We ran GFN1-xTB (tight binding) on C5Si4Sn [Cm, #8] (remark: doubtful) and found that its hole mass (harmonic mean over directions) is 0.921 m_e.